crystal & symmetry & case & method & remark & result \\
\hline
ZnGaInO$_4$ & P2/m & Os replacing Ga ($\mathrm{Os_{Ga}}$), Ga and Zn ordered in rows, charge +3, spin 1, about Cs symmetry, nucleus: O with 1 Os at 1.89 Å and 3 In at 2.30 to 2.39 Å, 1.89 Å from the atom with the most spin & PBEsol on HSE06 geometries & - & isotropic ¹⁷O hyperfine coupling a -2.83 MHz; axial ¹⁷O hyperfine coupling b (A∥ = a + 2b) 6.87 MHz; quadrupole coupling eQVzz/h of ¹⁷O -3.23 MHz; net spin on the atom (in its Voronoi cell) 0.180 electrons \\
α-quartz SiO2 & P3221 & As on Si's site next to interstitial F, charge +1, spin 1/2, about C1 symmetry, nucleus: O with 2 Si at 1.60 to 1.62 Å, 4.06 Å from the atom with the most spin & DD-PBE0 on HSE06 geometries & - & isotropic ¹⁷O hyperfine coupling a -3.15 MHz; axial ¹⁷O hyperfine coupling b (A∥ = a + 2b) -2.55 MHz; quadrupole coupling eQVzz/h of ¹⁷O -5.38 MHz; net spin on the atom (in its Voronoi cell) 0.012 electrons \\
monoclinic HfO$_2$ & P2$_1$/c & Hf self-interstitial ($\mathrm{Hf_{i}}$), charge -1, spin 1/2, about C1 symmetry, nucleus: O with 5 Hf at 2.12 to 2.30 Å, 2.19 Å from the atom with the most spin & DD-PBE0 on HSE06 geometries & - & isotropic ¹⁷O hyperfine coupling a -13.8 MHz; axial ¹⁷O hyperfine coupling b (A∥ = a + 2b) -1.08 MHz; quadrupole coupling eQVzz/h of ¹⁷O 1.63 MHz; net spin on the atom (in its Voronoi cell) 0.006 electrons \\
α-Al2O3 & R-3c & interstitial Fe, charge -1, spin 1/2, about C1 symmetry, nucleus: O with 3 Al at 1.73 to 1.87 Å, 2.77 Å from the atom with the most spin & r2SCAN on HSE06 geometries & this charge is never the stable one; in a test radical the isotropic part was over 25% off the all-electron value & isotropic ¹⁷O hyperfine coupling a 50.9 MHz; axial ¹⁷O hyperfine coupling b (A∥ = a + 2b) 3.19 MHz \\